{"formula": "Mn₂NiPd", "sg": "P4/mmm, no. 123", "xc": "BEEF-vdW", "remark": "doubtful: it includes the strain energy of another functional's geometry", "energy of mixing ΔE_mix (reference states: MnPd and MnNi, both in space group P4/mmm) [meV/atom]": 50.73}